Computed values

At the PBEsol + spin-orbit coupling level, MgZn2-type Tc₂Th shows a relative increase in electrical resistivity with temperature at 300 K of 0.35 % per K, a specific electrical resistance at 77 K of 12 μΩ-cm, a ρ_wire (8 nm, 300 K, best of three axes) of 57 μΩ-cm, a current-weighted electron mean free path at 300 K of 2.4 nm, a Drude relaxation time at 300 K of 6.4 fs and an electronic thermal conductivity LσT at 300 K (Wiedemann–Franz) of 12 W/(m·K).

At the PBEsol + spin-orbit coupling level, AlGaZnHf (space group #47) shows a relative increase in electrical resistivity with temperature at 300 K of 0.37 % per K, a specific electrical resistance at 77 K of 1.1 μΩ-cm, a ρ_wire (8 nm, 300 K, best of three axes) of 26 μΩ-cm, a current-weighted electron mean free path at 300 K of 20 nm, a Drude relaxation time at 300 K of 19 fs and an electronic thermal conductivity LσT at 300 K (Wiedemann–Franz) of 99 W/(m·K).

According to r2SCAN meta-GGA, La2NiPtP2 (space group P-6m2) has a relative increase in electrical resistivity with temperature at 300 K of 0.36 % per K, a specific electrical resistance at 77 K of 7.2 μΩ-cm, a ρ_wire (8 nm, 300 K, best of three axes) of 50 μΩ-cm, a current-weighted electron mean free path at 300 K of 7.1 nm, a Drude relaxation time at 300 K of 15 fs and an electronic thermal conductivity LσT at 300 K (Wiedemann–Franz) of 18 W/(m·K).

According to r2SCAN meta-GGA, LaPdCuGe2 (space group I-4m2) has a relative increase in electrical resistivity with temperature at 300 K of 0.35 % per K, a specific electrical resistance at 77 K of 3.0 μΩ-cm, a ρ_wire (8 nm, 300 K, best of three axes) of 19 μΩ-cm, a current-weighted electron mean free path at 300 K of 8.7 nm, a Drude relaxation time at 300 K of 11 fs and an electronic thermal conductivity LσT at 300 K (Wiedemann–Franz) of 46 W/(m·K).

At the r2SCAN meta-GGA level, TiAs2 (space group Pnnm) shows a relative increase in electrical resistivity with temperature at 300 K of 0.38 % per K, a specific electrical resistance at 77 K of 11 μΩ-cm, a ρ_wire (8 nm, 300 K, best of three axes) of 95 μΩ-cm, a current-weighted electron mean free path at 300 K of 7.8 nm, a Drude relaxation time at 300 K of 21 fs and an electronic thermal conductivity LσT at 300 K (Wiedemann–Franz) of 8.6 W/(m·K).

According to PBEsol + spin-orbit coupling, SnIn₂Ni₃ (space group #191) has a relative increase in electrical resistivity with temperature at 300 K of 0.36 % per K, a specific electrical resistance at 77 K of 1.6 μΩ-cm, a ρ_wire (8 nm, 300 K, best of three axes) of 12 μΩ-cm, a current-weighted electron mean free path at 300 K of 14 nm, a Drude relaxation time at 300 K of 21 fs and an electronic thermal conductivity LσT at 300 K (Wiedemann–Franz) of 75 W/(m·K).

At the r2SCAN meta-GGA level, InSc₂S (space group #166) shows a relative increase in electrical resistivity with temperature at 300 K of 0.37 % per K, a specific electrical resistance at 77 K of 4.8 μΩ-cm, a ρ_wire (8 nm, 300 K, best of three axes) of 42 μΩ-cm, a current-weighted electron mean free path at 300 K of 6.3 nm, a Drude relaxation time at 300 K of 12 fs and an electronic thermal conductivity LσT at 300 K (Wiedemann–Franz) of 25 W/(m·K).

At the r2SCAN meta-GGA level, Ga₅Pd₂Sr (space group #71) shows a relative increase in electrical resistivity with temperature at 300 K of 0.34 % per K, a specific electrical resistance at 77 K of 5.0 μΩ-cm, a ρ_wire (8 nm, 300 K, best of three axes) of 39 μΩ-cm, a current-weighted electron mean free path at 300 K of 7.5 nm, a Drude relaxation time at 300 K of 7.6 fs and an electronic thermal conductivity LσT at 300 K (Wiedemann–Franz) of 31 W/(m·K).